Computed values

Within PBE, Li2TaNbS6 (R3) is found to have a lattice parameter along the a axis of 6.314 Å, a lattice parameter c of 16.93 Å, a crystallographic density Dx of 4.092 g/cm^3, a ⟨dNN⟩ of 2.372 Å and a mean nearest-neighbour (NN) distance of lithium for a coordination number of 6 of 2.592 Å. rock salt stannous telluride(001) surface (6.3 Å thick) was studied in SCAN (remark: doubtful: it includes the strain energy of another functional's geometry), where its γ_surf equals 0.2 J/m². Mo on the Ti site (Mo_Ti) (site 1 of 2) in HfZrTi2N4 (I-4m2) (1-in-8 replacement) was studied in PBEsol, where its lattice parameter along the a axis equals 4.395 Å, its lattice parameter c equals 8.753 Å, its average distance from the dopant site to its 6 nearest neighbors equals 2.229 Å and its ΔV/V (per-atom volumes) equals 0.136 %. A (100) thin film of InGaAs2 (~12 Å thick ({11-20} of the parent hexagonal lattice), outermost As replaced by P) was studied in PBEsol, where its electron affinity (EA) equals 4.2 eV.